compound  space group  system  theory  remark  result
Al$_2$CoCu$_2$  I4/mmm, No. 139  -  PBEsol  -  formation energy -0.37 eV/atom
Fe$_2$Co$_2$Si  R$\bar{3}$m, No. 166  at the lattice parameters of Fe$_2$Co$_2$Al  HSE06  -  density of electronic states g(E) within roughly 0.2 eV on either side of the Fermi level 0.344 states/eV per atom; spin polarization near E$_F$ -30.99 %; maximum spin magnetic moment on a single atom 3.030 Bohr magnetons
Ag2HgSnS2Se2  P1  P1 order with 67% unlike pairs  r2SCAN  -  formation energy -0.27 eV/atom
Ge5S2SeTe2  I4mm  -  HSE06  -  theoretical smallest direct gap 0.825 eV; median of the optical transition energies 1.892 eV
Ti$_3$Nb$_4$N$_7$  R$\bar{3}$m, No. 166  -  PET-OMat-S (machine-learned potential)  without LO-TO splitting  highest-frequency Γ mode without LO–TO splitting 563 cm-1
KCu$_4$S$_3$  P4/mmm, No. 123  +2% isotropic strain within the (001) plane  MACE-MPA-0 (machine-learned potential)  -  mean atomic volume 18.3 Å³ per atom
Cl$_3$F  Cmc2$_1$, No. 36  -  LDA  -  mean atomic volume 19.4 Å³ per atom
Mo$_2$Rh$_3$  I4/mmm, No. 139  at the lattice parameters of Hf$_2$Rh$_3$  r2SCAN  -  theoretical bandgap energy 0.00 eV
MgTaRuCu  P4$_2$/mmc, No. 131  -  RPA@r²SCAN  -  energy relative to the ordered F$\bar{4}$3m structure 4.251 meV per atom
BeAl$_2$SiN$_4$  I$\bar{4}$2m, No. 121  -  DD-r²SCANH  -  theoretical bandgap energy 5.60 eV
In$_2$Ga$_3$P$_4$As  Cm, No. 8  pressure: 6 GPa  PBEsol  -  mean atomic volume 21.1 Å³ per atom
SbS  P$\bar{3}$m1, No. 164  +1% isotropic strain within the (0001) plane  vdW-DF3-opt2  -  mean atomic volume 25.5 Å³ per atom